First-principles data

α-cristobalite SiO2(101) with 4.9 single silanols per nm², reaction O-Mn(iPr-amd)* + NH3 → O-Mn(NH2)* + HiPr-amd (co-reactant's ligand exchange; following O-H* + Mn(iPr-amd)2 → O-Mn(iPr-amd)* + HiPr-amd; the grafted Mn is bonded to one O and one OH of the surface; iPr-amd = N,N'-diisopropylacetamidinato), 1.63 nm² cell / rev-vdW-DF2//r2SCAN+rVV10 (remark: not checked against measurements; includes a rearrangement after desorption; other bonds change too) / energy of desorption of the gaseous product: -0.09 eV
β-Si3N4(0001) with 6.0 Si-H and 6.0 NH per nm², etch step (*N)2(*NH)SiH + HF(g) + HF(g) → (*N)(*NH)SiHF + *NH + HF(g) (HF breaking the Si-N back bond (to *N), with a second HF as the proton's relay), 1.50 nm² cell / r2SCAN+rVV10 (remark: not checked against measurements; a better way to the gas may need less) / desorption energy E_des of the volatile product: 0.40 eV